Computed values

* Si dangling bond back-bonded to three O atoms near the interface of SiO₂ on Si₀.₅Ge₀.₅(001) strained to Si, 3.6 Å into the amorphous SiO2 from interface 2, total charge 0, reaction: Si• + H2O → Si-OH + H: LC-ωPBE (remark: one path at one site in one model; an end point may not be fully relaxed; more than one step, with one saddle converged; the path dips below its end; not checked against measurements) reverse barrier 1.07 eV
* (110) MgO/BeO superlattice in the rock-salt structure, 2 and 1 cation planes in turn, stress-free, space group P21/m, pseudocubic axes a ≤ b, single domain at 0 K and fixed strain: LDA (remark: not checked against measurements; r2SCAN+rVV10 misses the rise in permittivity seen in real (Be,Mg)O films) permittivity between fields of ±1 MV/cm (normal to the layers) 7.60, polarization induced by 1 MV/cm (normal to the layers) 0.58 μC/cm², energy density stored at 1 MV/cm (normal to the layers) 0.29 J/cm³
* amorphous In-Ga oxide (In:Ga = 1:1), Ga atom (neighbours O at 1.83, 1.84 and 1.88 Å; H at 1.58 Å; nearest metal Ga at 2.97 Å; 1.58 Å from the defect) at an O vacancy holding one H (charge 0; as H on metal; the missing O was bonded to 2 In and 1 Ga; nearest metals Ga at 1.8 Å, In at 2.3 Å, In at 2.6 Å, In at 3.7 Å and In at 3.7 Å): r2SCAN (remark: a learned potential made the glass; it may ionize in a larger cell; this form is never the stable one in HSE06) net s spin on the atom (in its PAW sphere) 0.009 electrons, net p spin on the atom (in its PAW sphere) 0.012 electrons, net d spin on the atom (in its PAW sphere) 0.001 electrons
* free-standing Hf₀.₅Zr₀.₅O₂ slab (parent phase: polar orthorhombic Pca21, orientation: (100), cation layers: 8), P ∥ c, alternating Hf/Zr planes, 2 H₂O(ads)/26 Å² on each face: r2SCAN+rVV10 (remark: not checked against measurements) mean bond length of H2O bound to 1 cation (at the polarization's negative face) 2.34 Å, mean Bader charge of H2O bound to 1 cation (at the polarization's negative face) 0.01 e
* α-cristobalite SiO₂(101) with 4.9 Q³ silanols/nm², Cl atom (in Cl2H2HfN; bonded to Hf; one of 2 alike) of the adsorbed product of the step O-HfCl3* + NH3 → O-HfCl2(NH2)* + HCl (earlier: HfCl4 binds at O-H and loses Cl as HCl), surface coverage 0.61 nm⁻²: HSE06 ΔSCF on r2SCAN+rVV10 geometries (remark: not checked against measurements; the product may have lower forms) core-level Cl 2p3/2 binding-energy shift (relative to Cl bonded to Hf in gaseous HfCl4) -1.36 eV
* monoclinic HfO2 [P21/c], interstitial Ru, charge -1, spin 1/2, about C1 symmetry, nucleus: O with 3 Hf at 2.03 to 2.12 Å, 2.85 Å from the atom with the most spin: PBEsol on HSE06 geometries (remark: this charge is never the stable one) isotropic ¹⁷O hyperfine coupling a -15.8 MHz, axial ¹⁷O hyperfine coupling b (A∥ = a + 2b) -6.85 MHz, quadrupole coupling eQVzz/h of ¹⁷O -0.48 MHz, net spin on the atom (in its Voronoi cell) 0.055 electrons
* amorphous In-Ga-Zn oxide (In:Ga:Zn = 2:1:1), O atom (bonded to 1 In and 2 Ga; 3.85 Å from the defect) at an O vacancy holding two H (charge +2; as one H on metal and a hydroxyl; the missing O was bonded to 1 In, 1 Ga and 1 Zn; nearest metals Ga at 1.8 Å, Zn at 2.1 Å, In at 2.1 Å, Ga at 3.0 Å and Zn at 3.6 Å): LAK on r2SCAN geometries (remark: such values missed their lab check; a learned potential made the glass; includes a lasting rearrangement of the glass) quadrupole coupling C_Q of ¹⁷O 4.16 MHz
* isolated neutral Tc–La atom pair, pair potential normalized to the Coulomb repulsion of the bare nuclei, lowest electronic state obtained: scalar-relativistic r2SCAN (remark: not checked against measurements; r2SCAN's free Tc atom has a configuration that isn't the lowest in CCSD(T); r2SCAN's free La atom has a configuration that isn't the lowest in CCSD(T)) screening function (1.1 Å apart) 0.00486, screening function (1.2 Å apart) 0.00321, screening function (1.3 Å apart) 0.00207, screening function (1.4 Å apart) 0.00128, screening function (1.5 Å apart) 0.000728, screening function (1.6 Å apart) 0.000351